DFT results

| formula | symmetry | theory | absorption of a small sphere in water (400 to 700 nm) [μm²/μm³] | absorption of a small sphere in water (700 to 1350 nm) [μm²/μm³] |
|---|---|---|---|---|
| Y$_2$RuGe | P2$_1$/m | r²SCAN | 15 | 4.9 |